Simulation summary

Crystal	Space group	Method	DFT-RPBE adsorption energy E_ads of H [eV]
Ca₃Pt(010) surface	Cmcm, #63	RPBE	-0.40